At the B3LYP-D4/C-PCM with 12 explicit outer waters level, aqueous [Ce(C10H12N2O8)(H2O)2]⁻ (dodecahedral, doublet, ligand bound by 2 amine N and 4 carboxyl O; ligand, in any protonation state: ethylenediaminetetraacetate) shows an avg. d(Ce–O_carboxyl) of 2.464 angstrom, an average Ce–N(amine) bond length of 2.780 angstrom, a mean Ce–O(aqua) distance of 2.603 angstrom, a number of hydrogen bonds donated to outer-sphere water molecules of 3 and a number of H-bonds accepted by the solute from the outer waters of 11.